Computed values

amorphous SiO2 surface with 4.1 OH groups per nm², band of the Si-O stretch of OH bonded to Si (the higher in wavenumber of 2 such; 2 modes per cell) at the reacting site before the step O-H* + O-Hf(C5H5)(NMe2)2* → (O)2Hf(C5H5)(NMe2)* + HNMe2 (earlier: HfCp(NMe2)3 binds at O-H and loses NMe2 as HNMe2), 1.5 nm² cell by r²SCAN+rVV10 (remark: such values missed their lab check in r2SCAN+rVV10; one small patch, and a learned potential made the glass) => harmonic freq. (intensity-weighted avg.) 1002 1/cm, harmonic freq. (deuterated, H → D) 1007 1/cm
acac loss from adsorbed Ru(acac)2(CO)2, giving Ru(acac)(CO)2* and acac*, over Ru(0001) at a precoverage of 15.7 Zn atoms per nm², 1.59 nm² cell, acac: acetylacetonate by rev-vdW-DF2 (remark: this method missed its lab check on clean surfaces' barriers; DFT didn't follow the whole path; it binds differently on the clean surface; the clean surface's value is doubtful) => change in apparent activation energy relative to the clean surface, both measured from the gas phase 2.74 eV
HZO (HfZrO4) (space group Pc, monoclinic), W_Hf–H_i complex, net spin 2 μB at charge -1 and 1 μB at charge -2, in a metastable form at charge -2 by DFT (r2SCAN) (remark: such energies were too low in their lab check) => vertical defect-to-conduction-band transition energy, initial charge -2 1.68 eV
amorphous indium-zinc oxide (2:1 In:Zn), O atom (bonded to 4 In; 2.96 Å from the defect) at an O vacancy holding one H (charge +1; as H on metal; the missing O was bonded to 2 In and 2 Zn; nearest metals Zn at 2.2 Å, Zn at 2.3 Å, In at 2.3 Å, In at 2.6 Å and In at 3.0 Å) by HSE06 on r²SCAN geometries (remark: such values missed their lab check; a learned potential made the glass; the sign means little, as η is near 1) => ¹⁷O quadrupole coupling constant (C_Q) -1.85 MHz
amorphous InGaZnO4, In atom (bonded to 5 O; to 6 O without the defect; 2.17 Å from the defect) at an O vacancy with one H 3.5 Å away (charge -1; as H on metal; the missing O was bonded to 3 In and 1 Ga; the metals nearest to the vacant site are In at 1.6 Å, In at 1.8 Å, In at 2.2 Å, Zn at 3.5 Å and Ga at 3.6 Å) by DFT (r2SCAN) (remark: such values missed their lab check, which had only other elements; a learned potential made the glass; metals trap two of the electrons, and in HSE06 such forms are almost never as stable as charge +1) => quadrupole coupling constant C_Q of ¹¹⁵In -154 MHz, asymmetry parameter η of the electric field gradient tensor 0.20
clean InP(110) surface, reaction Si2H6(g) → SiH3* + SiH3* (dissociative adsorption; SiH3 goes to the In atom and SiH3 to the P atom) at two top atoms that face each other across a trough (bare In and bare P), 1.47 nm² cell by rev-vdW-DF2//r²SCAN+rVV10 (remark: not checked against measurements) => reactant Ead (negative for exothermic adsorption) -0.58 eV, reaction energy relative to the separated reactants -0.58 eV
4H-silicon carbide (space group P6_3mc, hexagonal), Mg_Si–V_C complex, in its lowest form at each charge by hybrid DFT (HSE06) (remark: not checked against measurements) => trap level Et − Ev (0/-1) 2.25 eV, pressure dependence of the (0/-1) level above EV, d(ET − EV)/dP 1 meV/GPa, shift per unit pressure of the (0/-1) trap depth measured from the conduction band edge, EC − ET 1 meV/GPa
ditantalum nitride (Ta2N) (space group P-31m, trigonal), Cr in solid solution, rich limits set by the pure elements or spontaneous vacancies, ignoring other compounds by DFT (r2SCAN) (remark: this method missed its lab check) => Q (V_Ta mechanism, equilibrium, Ta-rich, from the most stable site) 5.52 eV, equilibrium activation energy for diffusion by the Ta vacancy mechanism, relative to its most stable site (N-rich limit) 3.97 eV
rhodium silicide (RhSi) (space group Pnma, orthorhombic), Au in solid solution, rich limits set by the pure elements or spontaneous vacancies, ignoring other compounds by DFT (r2SCAN) (remark: not checked against measurements) => equilibrium interstitial diffusion activation energy Q in the Rh-rich limit, measured from its lowest-energy site 3.09 eV, equilibrium interstitial diffusion activation energy Q in the Si-rich limit, measured from its lowest-energy site 4.68 eV
amorphous indium-gallium oxide (2:1 In:Ga), O atom (neighbours Ga at 1.82 Å (which has 4 O), Ga at 1.94 Å (5 O), In at 2.16 Å (6 O)), defect-free, quenched sample 5, 1 eV broadening, energy scale calibrated to ZnO's measured peak by r²SCAN with half a core hole (remark: such values missed their lab check; a learned potential made the glass) => oxygen K-edge XAS onset (0.25 Mb cross-section threshold) 532.31 eV, intensity-weighted mean energy of the O K-edge absorption (528–548 eV) 539.15 eV, O K-edge XANES peak energy (peak 1 of 3) 534.7 eV, E_peak (O K-edge XAS, 2nd of 3 peaks) 538.9 eV, energy position of peak 3 of 3 in the O K-edge absorption spectrum 545.8 eV
adsorbate-free monoclinic HfO2(-111) surface, ordered monolayer of the carboxylic acid C8H8O2 (R-COOH → RCOO* + H*, R = benzyl, H* on a surface anion) by r²SCAN+rVV10 on rev-vdW-DF2 geometries (remark: not checked against measurements; a small difference, which magnifies errors) => reaction energy ΔEr per molecule inserted into the monolayer (from 2.29 to 4.58 molecules/nm², negative if downhill) -1.7 eV
oxygen-vacancy–hydrogen complex near the amorphous HfO2/amorphous SiO2 interface (model no. 2), 1.0 Å into the amorphous HfO2 from interface 1 by DFT (r2SCAN) (remark: one site in one model; a lower structure may be missing; not checked against measurements) => passivation reaction energy referenced to H2 molecules, with the Fermi level at mid-gap of amorphous HfO2 (negative = exothermic) -0.81 eV
vanadium aluminum carbide (V2AlC) (space group P6_3/mmc, hexagonal), vacancy-assisted Ta migration, on Al's site, paired with a vacancy of Al by DFT (r2SCAN) => Ta magnetic moment in the lowest-energy configuration 0 Bohr magnetons, relaxation volume Ω_rel of the lowest-energy state 2.4 Å^3, d_min(Ta-V) in the lowest-energy configuration 2.74 angstrom, d_min(Ta-Al) in the lowest-energy configuration 2.88 angstrom
boron nitride (BN) (space group F-43m, cubic), S_N–Si_B complex, in its lowest form at each charge by DFT (r2SCAN) (remark: the pair may not be bound; not checked against measurements) => charge-state +1 relaxation volume, Fermi level pinned to the valence band edge 17.2 Å^3, ΔV_rel (q = +1, EF = EC) 17.7 Å^3, rate of change of the formation energy with equibiaxial tensile strain in (001), charge +1, Fermi level at the top of the valence band -660 meV/%, minimum ∂E_form/∂ε over orientations, uniaxial tension along [110] with lateral relaxation, charge state +1, Fermi level at Ev -360 meV/%, formation energy change per unit tensile strain under [110] uniaxial stress, highest value over orientations, q = +1, EF at the valence band maximum -304 meV/%
platinum dialuminide (PtAl2) (space group Fm-3m, cubic), vacancy-assisted Sc migration, on Al's site, paired with a vacancy of Al by PBEsol on r²SCAN geometries (remark: not checked against measurements; activation energies built on it missed their lab check) => Em (3D) 0.94 eV, highest saddle-point energy for solute jumps, relative to the most stable solute–vacancy pair 0.40 eV
rock salt AlN with Be on 25% of the cation sites and Ti on 25% of the cation sites, stress-free, one quasi-random Al24Be12Ti12N48 cell by r²SCAN+rVV10 => ECN of Al 5.9, mean bond length around Al 2.021 angstrom, ECN of Ti 5.7, mean bond length around Ti 2.036 angstrom, ECN of Be 3.0, mean bond length around Be 1.742 angstrom
H-terminated Si(111), reaction Ga(CH3)3(g) + H* → Ga(CH3)2* + CH4(g) (exchange with a surface group; the two bonds swap partners) at a surface Si atom, 1.15 nm² cell by transition-state theory on HSE06-D3(BJ)//r²SCAN+rVV10 (remark: not checked against measurements) => log10 of the surface reaction rate constant in s⁻¹, starting from the adsorbed state, at 800 °C 6.2, log10 of the surface reaction rate constant in s⁻¹, starting from the adsorbed state, at 1000 °C 7.0
reaction cyclo[CCCHCHCH]* → CCHCHCHC* on Al/Cu-terminated θ-CuAl2(101) by r²SCAN+rVV10//rev-vdW-DF2 (remark: the same calculation in rev-vdW-DF2 missed its lab check) => activation energy from the adsorbed reactant 1.54 eV
the reaction IrCl(CO)3* → Ir(CO)3* + Cl* on Ir(111) precovered with 21.3 B per nm², 1.03 nm² cell by harmonic transition-state theory on rev-vdW-DF2 (remark: this method missed its lab check on clean surfaces' barriers; the surface itself rearranges; the layer rearranges into a higher form than its reference, and a lower one may exist; the search may have missed a lower arrangement of the layer; no saddle, as the path falls straight to the products; may be too fast, as any rise to the separated fragments isn't counted) => log10 of the reactive sticking coefficient at 300 °C 0.0
Mg diffusion along the coincidence interface of Cu(111) with N-terminated wurtzite AlN(000-1), matched at 13:9 surface cells, rotated by 13.9°, AlN strained by -2.2% and -2.2% by RPBE (remark: the same calculation in r2SCAN missed its lab check; an idealized interface; the cell's two interfaces act on each other across the thin layer) => Mg_Cu–V_Cu pair migration barrier along [-101] 1.69 eV, Mg_Cu–V_Cu pair migration barrier along [1-21] 1.69 eV, energy barrier for Mg interstitial or interstitialcy migration along [-101] 1.07 eV, energy barrier for Mg interstitial or interstitialcy migration along [1-21] 1.07 eV
wurtzite AlN (space group P63mc), Ge on Al's site next to a vacancy of N, net spin 0 μB at charge 0 and 1 μB at charge -1, in a metastable form at charge 0 by DFT (r2SCAN) (remark: one charge is never the lowest (negative U); from an extrapolated curve; such barriers missed their lab check, and real ones can be far lower) => classical barrier to electron trapping by the defect in charge state 0, from configuration-coordinate curves 0.00 eV
CHOH adsorbed on Rh(211) already carrying 5.6 Cl adatoms per square nanometre, 1.07 nm² cell by rev-vdW-DF2 (remark: this method missed its lab check on clean surfaces) => ΔEf (vs. CH4(g), H2O(g), H2(g)) 1.16 eV
amorphous indium-gallium oxide (1:2 In:Ga), Ga atom (bonded to 5 O; 3.42 Å from the defect) at an O vacancy holding two H (charge 0; as two H on metals; the missing O was bonded to 3 Ga; nearest metals Ga at 1.9 Å, Ga at 2.3 Å, Ga at 2.7 Å, Ga at 3.0 Å and Ga at 3.3 Å) by LAK on r²SCAN geometries (remark: such values missed their lab check; a learned potential made the glass; includes a lasting rearrangement of the glass) => nuclear quadrupole coupling constant C_Q of ⁷¹Ga 9.3 MHz
dissociation of SiFI3* into SiFI2* and I* on the Si-terminated HfSi(210) surface (lattice parameters b < c < a) by RPBE//rev-vdW-DF2 (remark: not checked against measurements; an adsorbate has partly split) => ΔrE for separately adsorbed species -0.81 eV